Relaxed structures from a DFT study of the aqueous cleavage of the Si-N bond of Si(OH)2F-NHSiH3 (a cluster model of silicon nitride) by H2F3⁻; 3 further explicit waters

They can include metastable forms and fragments. Learned potentials proposed many of the starting structures.

The reactants' complex (4 F, 14 H, 1 N, 5 O and 2 Si atoms, charge -1, singlet), relaxed in B3LYP-D4 in a continuum of water:
26
pbc="F F F"
O 0.991 -2.854 0.381
Si 0.037 -2.166 -0.748
O 0.809 -1.5 -2.012
F -0.695 -3.451 -1.41
N -1.079 -1.095 -0.053
Si -1.916 -1.198 1.46
F 2.068 -1.08 1.969
F 2.093 0.735 -1.683
F 0.668 2.283 -2.665
O 2 1.007 0.894
O -0.274 2.329 1.249
O -1.499 1.696 -1.119
H 1.425 -2.233 1.023
H 1.32 -0.656 -1.887
H -1.268 -0.235 -0.584
H -1.362 -0.273 2.485
H -1.802 -2.586 1.967
H -3.349 -0.85 1.28
H 2.061 0.892 -0.096
H 1.325 1.602 -2.236
H 2.023 -0.068 1.447
H 1.131 1.48 1.066
H -0.791 1.97 1.986
H -0.801 2.126 0.436
H -2.305 2.164 -1.386
H -0.81 1.963 -1.766

The products' complex (4 F, 14 H, 1 N, 5 O and 2 Si atoms, charge -1, singlet), relaxed in B3LYP-D4 in a continuum of water:
26
pbc="F F F"
O 1.168 1.68 -0.791
Si 0.385 1.374 -2.154
O 0.15 -0.163 -2.535
F -1.014 2.172 -2.115
N -0.483 -1.144 1.155
Si -1.363 0.179 2.04
F 1.981 -0.195 0.661
F 1.164 2.063 -3.375
F -1.509 -1.455 -1.261
O -3.403 0.41 -1.183
O 2.62 0.452 3.155
O 2.362 -1.81 -1.468
H 1.519 0.932 -0.198
H -0.55 -0.728 -2.022
H 0.521 -0.864 0.978
H -1.283 1.363 1.168
H -0.644 0.372 3.315
H -2.746 -0.29 2.243
H -2.904 1.203 -1.429
H 2.315 -1.285 -0.637
H -0.468 -2.031 1.673
H -2.73 -0.314 -1.218
H 2.383 0.217 2.225
H -0.913 -1.338 0.2
H 1.673 -1.398 -2.02
H 1.769 0.599 3.594

An intermediate (4 F, 14 H, 1 N, 5 O and 2 Si atoms, charge -1, singlet), relaxed in B3LYP-D4 in a continuum of water:
26
pbc="F F F"
O 0.037 -0.541 -0.979
Si -1.064 0.682 -0.819
O -2.545 0.695 -1.574
F -0.344 1.67 -1.988
N -1.919 -0.401 0.581
Si -2.098 -2.164 0.255
F 2.014 -0.402 -2.682
F -0.791 1.812 0.339
F 3.293 1.36 -1.992
O -0.265 -0.375 2.985
O 2.853 1.774 0.606
O 1.784 -0.708 1.222
H 0.741 -0.447 -1.674
H -2.562 1.187 -2.408
H -2.834 0.019 0.784
H -2.39 -2.369 -1.176
H -3.231 -2.648 1.077
H -0.849 -2.828 0.671
H -0.196 0.5 3.395
H 2.666 0.488 -2.344
H -1.376 -0.296 1.464
H 0.551 -0.464 2.427
H 2.124 2.409 0.674
H 3.012 1.672 -0.364
H 2.207 0.171 1.067
H 1.18 -0.798 0.454

The reactants' complex (4 F, 14 H, 1 N, 5 O and 2 Si atoms, charge -1, singlet), relaxed in B3LYP-D4 in a continuum of water:
26
pbc="F F F"
O -0.073 -0.521 -2.059
Si 1.129 0.377 -1.446
O 1.723 -0.138 -0.02
F 2.355 0.148 -2.478
N 0.667 2.011 -1.409
Si -0.766 2.749 -2.06
F -1.897 -1.42 -0.468
F 1.198 -1.795 3.347
F -1.037 -3.389 0.375
O -1.952 0.582 1.306
O 0.627 0.707 2.201
O 1.441 -2.641 1.104
H -0.798 -0.858 -1.463
H 1.329 0.244 0.83
H 1.301 2.654 -0.931
H -1.988 2.359 -1.309
H -0.594 4.218 -1.962
H -0.97 2.364 -3.479
H 1.303 -2.184 2.397
H -1.449 -2.495 -0.008
H -1.964 -0.152 0.645
H -2.17 1.377 0.796
H -0.329 0.683 1.937
H 0.757 -0.081 2.764
H 1.599 -1.825 0.571
H 0.558 -2.973 0.816

An intermediate (4 F, 14 H, 1 N, 5 O and 2 Si atoms, charge -1, singlet), relaxed in B3LYP-D4 in a continuum of water:
26
pbc="F F F"
O -1.023 2.226 -2.177
Si -0.323 1.113 -1.139
O 0.059 -0.408 -1.747
F 1.23 1.66 -1.602
N 0.038 1.52 0.531
Si 1.224 2.711 0.989
F -1.922 0.55 -0.645
F -0.53 -2.233 2.361
F -1.564 -2.766 -1.528
O 1.21 -0.823 1.602
O -2.411 -1.816 0.514
O 2.261 -1.635 -0.73
H -1.99 2.202 -2.174
H -0.622 -1.102 -1.695
H -0.776 1.497 1.146
H 2.605 2.184 0.871
H 1.138 3.975 0.213
H 0.975 3.038 2.418
H 0.274 -1.6 2.013
H -1.941 -2.421 -0.636
H 1.664 -1.226 0.809
H 0.781 0.004 1.241
H -1.755 -1.98 1.235
H -2.301 -0.87 0.267
H 1.501 -1.217 -1.21
H 2.197 -2.582 -0.927
